Calculations on a film, in (111) orientation, of TaRh3 (thickness ≈ 11 Å) with vdW-DF3-opt2 yield an electronic density of states near the Fermi level (within about 0.2 eV) of 0.824 states/eV per atom.